## GeSSeSn (Pm)
HSE06@PBE results
theoretical electronic band gap: 1.13 eV

## Al3As2GaSb2 (Pm), uniaxial [010] strain of +2%, laterally clamped
DFT (r2SCAN) results
theoretical smallest direct gap: 0.631 eV

## AsIn2P (R-3m)
GFN1-xTB (tight binding) results
bulk elastic modulus: 96 GPa

## GeS2Se2Sn, sheet, uniaxial ε = -1.2% along the shortest lattice translation
DFT (PBEsol) results
remark: doubtful: the gap is so narrow that the bands may be inverted
average electron effective mass: 0.38 m_e

## AlPO4 (aluminum orthophosphate) (I-4), -1.2% uniaxial strain parallel to [110]
DFT (PBEsol) results
average electron effective mass: 0.56 m_e

## cubic strontium titanium oxide (Pm-3m), uniaxial [110] strain of +2%, laterally clamped
DFT (PBEsol) results
energy difference ΔE with respect to the unstrained lattice: 4.491 meV per atom
uniaxial normal stress (compression negative): 6.407 GPa

## CCrN2Ta2 (P-6m2)
PET-OMat-S (machine-learned potential) results
elastic stiffness constant C44: 140.1 GPa
ν_VRH: 0.247
isotropic aggregate V_P: 6.410 km s⁻¹
polycrystalline transverse sound velocity: 3.714 km s⁻¹
θ_D from elastic constants: 564.2 K

## Au3Pd2Cu2Al2 (P3m1)
EAM (force field) results
remark: without LO-TO splitting
ω_max(Γ): 237 cm⁻¹